Simulation summary

[r2SCAN+rVV10] tetragonal HfO2:Sc,Nb (P42/nmc, 12.5% Sc and 12.5% Nb relative to all cations), unstressed, disorder represented by a single Hf24Sc4Nb4O64 quasirandom cell (remark: the tetragonal cell is distorted, and is tetragonal only on average): density = 9.232 g/cm³, effective polar phonon frequency = 212 cm-1
[r2SCAN+rVV10] ZrO2:(Ca,Nb) in the polar Pca2₁ phase, on 3.12% and 6.25% of cation sites respectively, unstressed, disorder represented by a single Zr29Nb2CaO64 quasirandom cell: density = 5.969 g/cm³, effective polar phonon frequency = 302 cm-1
[DFT (PBEsol)] Mo3Si [Pm-3n, #223], molybdenum atoms randomly occupying silicon lattice sites, 48% of Si sites, equivalent to 12.0 per 100 total lattice sites: density = 9.75 g/cm³, volume change from the perfect crystal with as many sites (uncertain by 0.5 points or more) = 4.1 %
[r2SCAN+rVV10] ZrO2 in the tetragonal P42/nmc phase with 6.25% germanium substitution on the cation sublattice, film constrained in plane to the (001) net of the polar phase, biaxially strained by 0%, own lowest-energy orientation, alloy modeled by one Zr30Ge2O64 SQS: density = 5.993 g/cm³, effective polar phonon frequency = 232 cm-1